First-principles data

monoclinic Be5ZnO6 in Cm, #8 | DFT (LDA) | volume: 7.4 Å³ per atom